{"compound": "HfMoC2", "space_group": "R3m", "method": "r²SCAN", "absolute value of eQV_zz/h at the molybdenum nucleus [MHz]": 4.97, "highest-frequency Mo NQR line [MHz]": 1.49}
{"compound": "Mg2Zr", "space_group": "I4/mmm", "method": "r²SCAN", "absolute value of eQV_zz/h at the zirconium nucleus [MHz]": 12.4, "highest-frequency Zr NQR line [MHz]": 3.55}
{"compound": "CaNiAg", "space_group": "Imma", "method": "r²SCAN", "absolute value of eQV_zz/h at the nickel nucleus [MHz]": 9.65, "highest-frequency Ni NQR line [MHz]": 5.11, "zz component of the Ag electric-field-gradient tensor in its principal axis system [×10²¹ V/m²]": -12.6, "asymmetry parameter of the electric field gradient at Ag": 0.07}
{"compound": "Na3LiTl4Br8", "space_group": "R-3m", "method": "r²SCAN+rVV10", "absolute value of eQV_zz/h at the lithium nucleus [MHz]": 0.011, "highest-frequency Li NQR line [MHz]": 0.005}
{"compound": "Ba2SrSc2O6", "space_group": "I4/mmm", "method": "r²SCAN", "absolute value of eQV_zz/h at the strontium nucleus [MHz]": 24.5, "highest-frequency Sr NQR line [MHz]": 4.08, "zz component of the Sc electric-field-gradient tensor in its principal axis system [×10²¹ V/m²]": 5.87, "asymmetry parameter of the electric field gradient at Sc": 0.00, "absolute value of eQV_zz/h at the scandium nucleus [MHz]": 31.2, "highest-frequency Sc NQR line [MHz]": 6.69}
{"compound": "PtZn2Ga", "space_group": "P6_3/mmc", "method": "r²SCAN", "absolute value of eQV_zz/h at the gallium nucleus [MHz]": 69.2, "highest-frequency Ga NQR line [MHz]": 34.6}
{"compound": "LaPt2In3", "space_group": "P6/mmm", "method": "r²SCAN", "absolute value of eQV_zz/h at the indium nucleus [MHz]": 210, "highest-frequency In NQR line [MHz]": 34.9}
{"compound": "Mg3InAl", "space_group": "Pnma", "method": "r²SCAN", "absolute value of eQV_zz/h at the aluminum nucleus [MHz]": 2.05, "highest-frequency Al NQR line [MHz]": 0.580}
{"compound": "C6H10CuN2O6S", "space_group": "P-1", "method": "r²SCAN+rVV10", "absolute value of eQV_zz/h at the sulfur nucleus [MHz]": 38.7, "highest-frequency S NQR line [MHz]": 21.3}
{"compound": "Hf2TiZnN", "space_group": "P4/mmm", "method": "r²SCAN", "absolute value of eQV_zz/h at the titanium nucleus [MHz]": 66.6, "highest-frequency Ti NQR line [MHz]": 14.3, "zz component of the Zn electric-field-gradient tensor in its principal axis system [×10²¹ V/m²]": -1.25, "asymmetry parameter of the electric field gradient at Zn": 0.00, "absolute value of eQV_zz/h at the zinc nucleus [MHz]": 3.70, "highest-frequency Zn NQR line [MHz]": 1.11}
{"compound": "Ba2UVO6", "space_group": "R-3m", "method": "r²SCAN+U", "absolute value of eQV_zz/h at the vanadium nucleus [MHz]": 9.78, "highest-frequency V NQR line [MHz]": 2.10, "zz component of the O electric-field-gradient tensor in its principal axis system [×10²¹ V/m²]": 1.35, "asymmetry parameter of the electric field gradient at O": 0.64, "absolute value of eQV_zz/h at the oxygen nucleus [MHz]": 0.834, "highest-frequency O NQR line [MHz]": 0.234}
{"compound": "La2Ir2Ge2C", "space_group": "C2/m", "method": "r²SCAN", "absolute value of eQV_zz/h at the germanium nucleus [MHz]": 47.0, "highest-frequency Ge NQR line [MHz]": 7.62, "zz component of the C electric-field-gradient tensor in its principal axis system [×10²¹ V/m²]": -3.38, "asymmetry parameter of the electric field gradient at C": 0.00}
{"compound": "Ta2NiPd6", "space_group": "Fmmm", "method": "r²SCAN", "absolute value of eQV_zz/h at the nickel nucleus [MHz]": 15.4, "highest-frequency Ni NQR line [MHz]": 7.82}
{"compound": "ZnBeSi2N4", "space_group": "I-4", "method": "r²SCAN", "absolute value of eQV_zz/h at the beryllium nucleus [MHz]": 0.246, "highest-frequency Be NQR line [MHz]": 0.123, "zz component of the N electric-field-gradient tensor in its principal axis system [×10²¹ V/m²]": 1.61, "asymmetry parameter of the electric field gradient at N": 0.77, "absolute value of eQV_zz/h at the nitrogen nucleus [MHz]": 0.796, "highest-frequency N NQR line [MHz]": 0.750}
{"compound": "HfZrTiNb", "space_group": "P4mm", "method": "r²SCAN", "absolute value of eQV_zz/h at the zirconium nucleus [MHz]": 22.0, "highest-frequency Zr NQR line [MHz]": 6.59, "zz component of the Ti electric-field-gradient tensor in its principal axis system [×10²¹ V/m²]": 2.87, "asymmetry parameter of the electric field gradient at Ti": 0.00, "absolute value of eQV_zz/h at the titanium nucleus [MHz]": 17.1, "highest-frequency Ti NQR line [MHz]": 3.67}
{"compound": "CaCuN", "space_group": "Cmcm", "method": "r²SCAN", "absolute value of eQV_zz/h at the copper nucleus [MHz]": 57.6, "highest-frequency Cu NQR line [MHz]": 28.8, "zz component of the N electric-field-gradient tensor in its principal axis system [×10²¹ V/m²]": -3.01, "asymmetry parameter of the electric field gradient at N": 0.20, "absolute value of eQV_zz/h at the nitrogen nucleus [MHz]": 1.49, "highest-frequency N NQR line [MHz]": 1.19}
{"compound": "AgMnO3", "space_group": "Im-3", "method": "r²SCAN+U", "absolute value of eQV_zz/h at the oxygen nucleus [MHz]": 7.73, "highest-frequency O NQR line [MHz]": 2.31}
{"compound": "Ba2Ni2Au", "space_group": "Immm", "method": "r²SCAN", "absolute value of eQV_zz/h at the nickel nucleus [MHz]": 18.0, "highest-frequency Ni NQR line [MHz]": 9.49}
{"compound": "Rb4CuCd3F12", "space_group": "I4/mmm", "method": "r²SCAN+U", "absolute value of eQV_zz/h at the copper nucleus [MHz]": 161, "highest-frequency Cu NQR line [MHz]": 80.7}
{"compound": "Li2CaZrF8", "space_group": "I-4", "method": "r²SCAN", "absolute value of eQV_zz/h at the zirconium nucleus [MHz]": 9.87, "highest-frequency Zr NQR line [MHz]": 2.96}
{"compound": "La2MgCrO6", "space_group": "P-1", "method": "r²SCAN+U", "absolute value of eQV_zz/h at the magnesium nucleus [MHz]": 1.25, "highest-frequency Mg NQR line [MHz]": 0.368, "zz component of the Cr electric-field-gradient tensor in its principal axis system [×10²¹ V/m²]": -8.75, "asymmetry parameter of the electric field gradient at Cr": 0.05, "absolute value of eQV_zz/h at the chromium nucleus [MHz]": 31.7, "highest-frequency Cr NQR line [MHz]": 15.9}
{"compound": "ThCr2Si2-type SrCo2P2", "method": "r²SCAN", "absolute value of eQV_zz/h at the cobalt nucleus [MHz]": 15.2, "highest-frequency Co NQR line [MHz]": 3.26, "zz component of the P electric-field-gradient tensor in its principal axis system [×10²¹ V/m²]": 0.66, "asymmetry parameter of the electric field gradient at P": 0.00}
{"compound": "YAtCl2", "space_group": "C2/m", "method": "r²SCAN+rVV10", "absolute value of eQV_zz/h at the chlorine nucleus [MHz]": 7.94, "highest-frequency Cl NQR line [MHz]": 4.17}
{"compound": "LaIr12B6", "space_group": "R-3m", "method": "r²SCAN", "absolute value of eQV_zz/h at the boron nucleus [MHz]": 0.519, "highest-frequency B NQR line [MHz]": 0.290}